Simulation summary

With DFT (r2SCAN), we obtain for Sr₃Cu₄Zn₄ in #12 an unscreened Drude ħω_p of 4.68 eV, a smallest principal Drude plasma energy ħω_p of 4.15 eV, a lowest plasmon energy ħω_pl of 10.59 eV, a localised surface plasmon Q factor (−ε1/ε2) for 633 nm light of 1.4, a solar absorptivity of the opaque material of 27 % and a VLT (10 nm film) of 40 %.
With r²SCAN+rVV10, we obtain for Y₆GeTe₅ in #12 an unscreened Drude ħω_p of 3.59 eV, a smallest principal Drude plasma energy ħω_p of 3.41 eV, a lowest plasmon energy ħω_pl of 15.87 eV, a solar absorptivity of the opaque material of 58 %, a VLT (10 nm film) of 59 % and a spectral extent of optical hyperbolicity of 0.00 eV.
With DFT (r2SCAN), we obtain for Ba₂Ga₃Sn in #25 an unscreened Drude ħω_p of 2.48 eV, a smallest principal Drude plasma energy ħω_p of 2.32 eV, a lowest plasmon energy ħω_pl of 10.64 eV, a localised surface plasmon Q factor (−ε1/ε2) for 633 nm light of 0.03, a solar absorptivity of the opaque material of 56 % and a VLT (10 nm film) of 37 %.
Calculations on ErRhSn in #189 with DFT (r2SCAN) yield an unscreened Drude ħω_p of 3.41 eV, a smallest principal Drude plasma energy ħω_p of 2.91 eV, a lowest plasmon energy ħω_pl of 15.30 eV, a solar absorptivity of the opaque material of 50 %, a VLT (10 nm film) of 25 % and a spectral extent of optical hyperbolicity of 0.00 eV.
Calculations on ordered Pd₃In₀.₇₅Ga₀.₂₅ in #123 with DFT (r2SCAN) yield an unscreened Drude ħω_p of 4.68 eV, a smallest principal Drude plasma energy ħω_p of 4.26 eV, a localised surface plasmon Q factor (−ε1/ε2) for 633 nm light of 0.38, a solar absorptivity of the opaque material of 37 %, a VLT (10 nm film) of 19 % and a spectral extent of optical hyperbolicity of 0.00 eV.
With DFT (r2SCAN), we obtain for Hf3Ru4Ga in R-3m an unscreened Drude ħω_p of 3.99 eV, a smallest principal Drude plasma energy ħω_p of 3.91 eV, a lowest plasmon energy ħω_pl of 15.39 eV, a solar absorptivity of the opaque material of 50 %, a VLT (10 nm film) of 24 % and a spectral extent of optical hyperbolicity of 0.00 eV.
With DFT (r2SCAN), we obtain for CaY₃Pt₄ in #6 an unscreened Drude ħω_p of 3.55 eV, a smallest principal Drude plasma energy ħω_p of 3.07 eV, a lowest plasmon energy ħω_pl of 10.90 eV, a solar absorptivity of the opaque material of 46 %, a VLT (10 nm film) of 31 % and a spectral extent of optical hyperbolicity of 0.00 eV.
With DFT (r2SCAN), we obtain for ScHfSb in #139 an unscreened Drude ħω_p of 3.60 eV, a smallest principal Drude plasma energy ħω_p of 2.85 eV, a lowest plasmon energy ħω_pl of 16.88 eV, a solar absorptivity of the opaque material of 49 %, a VLT (10 nm film) of 38 % and a spectral extent of optical hyperbolicity of 0.00 eV.
With DFT (r2SCAN), we obtain for InGa₂ in #65 an unscreened Drude ħω_p of 9.63 eV, a smallest principal Drude plasma energy ħω_p of 8.96 eV, a lowest plasmon energy ħω_pl of 12.51 eV, a localised surface plasmon Q factor (−ε1/ε2) for 633 nm light of 2.5, a solar absorptivity of the opaque material of 9 % and a VLT (10 nm film) of 10 %.
Calculations on Zr3Pd2N in Cmmm with DFT (r2SCAN) yield an unscreened Drude ħω_p of 3.34 eV, a smallest principal Drude plasma energy ħω_p of 2.88 eV, a lowest plasmon energy ħω_pl of 12.66 eV, a solar absorptivity of the opaque material of 44 %, a VLT (10 nm film) of 26 % and a spectral extent of optical hyperbolicity of 0.00 eV.
With DFT (r2SCAN), we obtain for Tm₃PbC in #221 an unscreened Drude ħω_p of 3.54 eV, a lowest plasmon energy ħω_pl of 8.35 eV, a solar absorptivity of the opaque material of 55 %, a VLT (10 nm film) of 27 % and a mean ε2 over 800–2500 nm (interband only, no Drude term) of 10.
Calculations on CuNi₂Se₄ in #227 with DFT (r2SCAN) yield an unscreened Drude ħω_p of 2.95 eV, a lowest plasmon energy ħω_pl of 19.75 eV, a localised surface plasmon Q factor (−ε1/ε2) for 633 nm light of 0.07, a solar absorptivity of the opaque material of 45 %, a VLT (10 nm film) of 31 % and a mean ε2 over 800–2500 nm (interband only, no Drude term) of 27.
With r²SCAN+rVV10, we obtain for AuSbSe in #8 an unscreened Drude ħω_p of 3.42 eV, a smallest principal Drude plasma energy ħω_p of 2.69 eV, a lowest plasmon energy ħω_pl of 11.26 eV, a solar absorptivity of the opaque material of 45 %, a VLT (10 nm film) of 20 % and a spectral extent of optical hyperbolicity of 0.00 eV.
With DFT (r2SCAN), we obtain for YTaFe2 in P4/mmm an unscreened Drude ħω_p of 3.97 eV, a smallest principal Drude plasma energy ħω_p of 2.99 eV, a lowest plasmon energy ħω_pl of 13.95 eV, a solar absorptivity of the opaque material of 45 %, a VLT (10 nm film) of 26 % and a spectral extent of optical hyperbolicity of 0.00 eV.
Calculations on Mg₂Rh₃Te in #164 with DFT (r2SCAN) yield an unscreened Drude ħω_p of 3.51 eV, a smallest principal Drude plasma energy ħω_p of 3.43 eV, a lowest plasmon energy ħω_pl of 17.66 eV, a solar absorptivity of the opaque material of 45 %, a VLT (10 nm film) of 25 % and a spectral extent of optical hyperbolicity of 0.00 eV.
Calculations on Y₂AgIn in #225 with DFT (r2SCAN) yield an unscreened Drude ħω_p of 2.81 eV, a lowest plasmon energy ħω_pl of 4.97 eV, a transparency window width above the plasmon energy of 0.00 eV, a localised surface plasmon Q factor (−ε1/ε2) for 633 nm light of 0.03, a solar absorptivity of the opaque material of 48 % and a VLT (10 nm film) of 31 %.
With r²SCAN+rVV10, we obtain for ZrAt₂Br in #63 an unscreened Drude ħω_p of 2.22 eV, a smallest principal Drude plasma energy ħω_p of 0.57 eV, a lowest plasmon energy ħω_pl of 1.53 eV, an onset of interband transitions of 0.31 eV, a transparency window width above the plasmon energy of 1.19 eV and a solar absorptivity of the opaque material of 74 %.
Calculations on Y6SiAs2Te3 in C2/m with r²SCAN+rVV10 yield an unscreened Drude ħω_p of 3.72 eV, a smallest principal Drude plasma energy ħω_p of 3.07 eV, a lowest plasmon energy ħω_pl of 15.93 eV, a solar absorptivity of the opaque material of 63 %, a VLT (10 nm film) of 48 % and a spectral extent of optical hyperbolicity of 0.17 eV.
With DFT (r2SCAN), we obtain for Y₃Ru₂Si₄ in #12 an unscreened Drude ħω_p of 2.96 eV, a smallest principal Drude plasma energy ħω_p of 2.23 eV, a lowest plasmon energy ħω_pl of 16.93 eV, a solar absorptivity of the opaque material of 49 %, a VLT (10 nm film) of 31 % and a spectral extent of optical hyperbolicity of 0.00 eV.
With DFT (r2SCAN), we obtain for YRh₂Al₉ in #141 an unscreened Drude ħω_p of 2.37 eV, a smallest principal Drude plasma energy ħω_p of 2.03 eV, a lowest plasmon energy ħω_pl of 16.74 eV, a localised surface plasmon Q factor (−ε1/ε2) for 633 nm light of 0.05, a solar absorptivity of the opaque material of 37 % and a VLT (10 nm film) of 16 %.
With DFT (r2SCAN), we obtain for ScZrFe₂ in #123 an unscreened Drude ħω_p of 5.00 eV, a smallest principal Drude plasma energy ħω_p of 4.82 eV, a lowest plasmon energy ħω_pl of 13.84 eV, a solar absorptivity of the opaque material of 44 %, a VLT (10 nm film) of 27 % and a spectral extent of optical hyperbolicity of 0.00 eV.
With DFT (r2SCAN), we obtain for Ca₂Ir₂ZnGe₃ in #8 an unscreened Drude ħω_p of 4.13 eV, a smallest principal Drude plasma energy ħω_p of 3.10 eV, a lowest plasmon energy ħω_pl of 16.28 eV, a localised surface plasmon Q factor (−ε1/ε2) for 633 nm light of 0.32, a solar absorptivity of the opaque material of 44 % and a VLT (10 nm film) of 37 %.
Calculations on Rh5Ge2Si in Pbam with DFT (r2SCAN) yield an unscreened Drude ħω_p of 2.71 eV, a smallest principal Drude plasma energy ħω_p of 2.18 eV, a lowest plasmon energy ħω_pl of 20.86 eV, a solar absorptivity of the opaque material of 43 %, a VLT (10 nm film) of 20 % and a spectral extent of optical hyperbolicity of 0.00 eV.
Calculations on Ba₂Ag₅Ga₃ in #115 with DFT (r2SCAN) yield an unscreened Drude ħω_p of 4.04 eV, a smallest principal Drude plasma energy ħω_p of 2.87 eV, a lowest plasmon energy ħω_pl of 8.95 eV, a localised surface plasmon Q factor (−ε1/ε2) for 633 nm light of 0.82, a solar absorptivity of the opaque material of 34 % and a VLT (10 nm film) of 29 %.